| crystal | functional | remark | Em(V_Rh) along [001] [eV] | Em(V_Rh) along [1-20] [eV] | Em^SIA along [001] for Rh [eV] | Em^SIA along [1-20] for Rh [eV] |
|---|---|---|---|---|---|---|
| Rh self-diffusion along a Σ5 (210)[001] symmetric tilt GB in face-centered cubic Rh | RPBE | the same calculation in r2SCAN missed its lab check | 0.86 | 1.16 | 0.72 | 1.03 |